Computed values

Task: estimate the LAK on r2SCAN geometries result for an O atom (neighbours Ga at 1.86 Å (which has 4 O), Zn at 1.93 Å (4 O), Zn at 2.10 Å (4 O), Ga at 2.14 Å (3 O); 2.77 Å from the defect) at an O vacancy holding one H (charge -1; as H on metal; the missing O was bonded to 3 Ga; nearest metals Ga at 1.5 Å, Ga at 1.9 Å, Ga at 2.0 Å, Zn at 2.5 Å and Zn at 3.4 Å) in non-crystalline Ga-Zn oxide of metal composition Ga:Zn = 1:2 (remark: such values missed their lab check; a learned potential made the glass; it may ionize in a larger cell; metals trap two of the electrons, and in HSE06 such forms are almost never as stable as charge +1).
Answer: ¹⁷O quadrupolar coupling constant C_Q -2.31 MHz and η (EFG) 0.53

Q: What does DFT (r2SCAN) give for Cd_Ga at the Ga core of the 90° Shockley partial dislocation in gallium(III) arsenide (GaAs) [F-43m] (Burgers vector 1/6⟨112⟩, line along ⟨110⟩, glide plane (111), core structure: glide set, with the double-period reconstruction, one defect per 16.0 Å of line) (remark: this method missed its lab check in Si; includes the potential of a charged line, which depends on the cell)?
A: The defect–dislocation interaction energy, attraction counted as positive, Fermi energy 0.21 eV above the valence band edge is 0.87 eV and the defect–dislocation interaction energy, attraction counted as positive, Fermi energy 0.82 eV above the valence band edge is 0.23 eV.